We ran MACE-MPA-0 (machine-learned potential) on MgYPt2Si2 in P-3m1 (remark: without LO-TO splitting) and found that its top zone-centre optical mode is 308 cm⁻¹.

When La₃Ni₃Ge₂ in Cmcm, #63 is calculated with DFT (PBEsol) (remark: without LO-TO splitting), the top zone-centre optical mode is 242 cm⁻¹.

We ran PET-MAD-S 1.6 (machine-learned potential) on Sc₂Te in C2/m, #12 (remark: without LO-TO splitting) and found that its top zone-centre optical mode is 238 cm⁻¹.

When CaYPt2 in Amm2 is calculated with PET-OMAD-S (machine-learned potential) (remark: without LO-TO splitting), the top zone-centre optical mode is 220 cm⁻¹.

We ran DFT (PBEsol) on Sr2Rh3Sb4 in Fmmm (remark: without LO-TO splitting) and found that its top zone-centre optical mode is 229 cm⁻¹.

We ran MACE-MPA-0 (machine-learned potential) on Ba2MgAs2 in Cmc21 (remark: without LO-TO splitting) and found that its top zone-centre optical mode is 226 cm⁻¹.

When Mg₂CdN₂ in I4/mmm, #139 is calculated with DFT (PBEsol) (remark: without LO-TO splitting), the top zone-centre optical mode is 615 cm⁻¹.

When CaZnSn in Pnma, #62 is calculated with MACE-MPA-0 (machine-learned potential) (remark: without LO-TO splitting), the top zone-centre optical mode is 185 cm⁻¹.

When LaYFe₂CGe₂ in Cm, #8 is calculated with DFT (PBEsol) (remark: without LO-TO splitting), the top zone-centre optical mode is 858 cm⁻¹.

When Ba₂Au₃ in R3̄m, #166 is calculated with DFT (PBEsol) (remark: without LO-TO splitting), the top zone-centre optical mode is 119 cm⁻¹.

We ran DFT (LDA) on PoSbBr in P3m1, #156 (remark: without LO-TO splitting) and found that its top zone-centre optical mode is 172 cm⁻¹.

When CsPdTe in C2/m is calculated with DFT (PBEsol) (remark: without LO-TO splitting), the top zone-centre optical mode is 237 cm⁻¹.

When Ag₆ZnGa₅ in C2/m, #12 is calculated with PET-OMAD-S (machine-learned potential) (remark: without LO-TO splitting), the top zone-centre optical mode is 178 cm⁻¹.

When Sc₆In₂O in Fm3̄m, #225 is calculated with SevenNet-l3i5 (machine-learned potential) (remark: without LO-TO splitting), the top zone-centre optical mode is 330 cm⁻¹.

We ran DFT (PBEsol) on RhPdGa in I4mm, #107 (remark: without LO-TO splitting) and found that its top zone-centre optical mode is 228 cm⁻¹.

We ran DFT (PBEsol) on BaSrSbI in R3m (remark: without LO-TO splitting) and found that its top zone-centre optical mode is 125 cm⁻¹.

When RhCo3Ni2 in P3m1 is calculated with DFT (r2SCAN) (remark: without LO-TO splitting), the top zone-centre optical mode is 287 cm⁻¹.

We ran EAM (force field) on TiCoAl in I4mm, #107 (remark: doubtful: it relaxed to a cell whose proportions differ from the given one's by over 8%; without LO-TO splitting) and found that its top zone-centre optical mode is 276 cm⁻¹.

We ran PET-OMat-S (machine-learned potential) on PtNiF₂ in R3̄m, #166 (remark: without LO-TO splitting) and found that its top zone-centre optical mode is 506 cm⁻¹.

When Mo3N2 in R-3c is calculated with PET-OMAD-S (machine-learned potential) (remark: without LO-TO splitting), the top zone-centre optical mode is 635 cm⁻¹.

We ran MACE-MPA-0 (machine-learned potential) on BaHfSe₃ in Cmcm, #63 (remark: without LO-TO splitting) and found that its top zone-centre optical mode is 218 cm⁻¹.

When CaPt3P in I4mm is calculated with PET-OMat-S (machine-learned potential) (remark: without LO-TO splitting), the top zone-centre optical mode is 436 cm⁻¹.

We ran MACE-MPA-0+D3(BJ) (machine-learned potential) on WMo₂Se₆ in Cm, #8 (remark: without LO-TO splitting) and found that its top zone-centre optical mode is 329 cm⁻¹.

We ran DFT (PBEsol) on CaTaNO₂ in I4/mcm, #140 (remark: without LO-TO splitting) and found that its top zone-centre optical mode is 922 cm⁻¹.